Computed values

Task: estimate the r²SCAN+rVV10 result for a substrate-free ZrO2 film 7 cation layers thick, cut parallel to the (110) plane of the tetragonal P42/nmc crystal (indices defined for lattice constants 3.6, 3.6, 5.2 Å, nothing adsorbed) (remark: not checked against measurements; it may have no barrier to the lower form; only metastable).
Answer: mean bond length in cation layer 1 (counted from the surface, mean of both faces) 2.082 Å, mean bond length in cation layer 2 (counted from the surface, mean of both faces) 2.154 Å, mean bond length in cation layer 3 (counted from the surface, mean of both faces) 2.161 Å and mean bond length in cation layer 4 (counted from the surface, mean of both faces) 2.154 Å

Q: What does r²SCAN+rVV10 give for a freestanding (101)-oriented HfO2 thin film 8 cation layers thick, cut from the ferroelectric orthorhombic Pca2_1 phase (polar axis c, with 1 × (3 O replaced by 2 N) on each face per 36 Å² cell, faces named by its polarization as cut) (remark: not checked against measurements; the film left that phase as it relaxed, and what it became depends on the search)?
A: The mean bond length in cation layer 1 (counted from the polarization's positive face) is 2.049 Å, the mean bond length in cation layer 2 (counted from the polarization's positive face) is 2.139 Å, the mean bond length in cation layer 3 (counted from the polarization's positive face) is 2.129 Å, the mean bond length in cation layer 4 (counted from the polarization's positive face) is 2.096 Å, the mean bond length in cation layer 5 (counted from the polarization's positive face) is 2.096 Å and the mean bond length in cation layer 6 (counted from the polarization's positive face) is 2.129 Å.

Task: estimate the r²SCAN+rVV10 result for a free-standing (011) film of 5 cation layers cut from antipolar orthorhombic (Pbca) Hf0.5Zr0.5O2 (indexed on a 10.0 × 5.2 × 5.1 Å cell, Hf and Zr in alternate planes, bare) (remark: not checked against measurements; it may have no barrier to the lower form; only metastable).
Answer: mean bond length in cation layer 1 (counted from the face with the higher vacuum level) 2.040 Å, mean bond length in cation layer 2 (counted from the face with the higher vacuum level) 2.147 Å, mean bond length in cation layer 3 (counted from the face with the higher vacuum level) 2.162 Å, mean bond length in cation layer 4 (counted from the face with the higher vacuum level) 2.152 Å and mean bond length in cation layer 5 (counted from the face with the higher vacuum level) 2.054 Å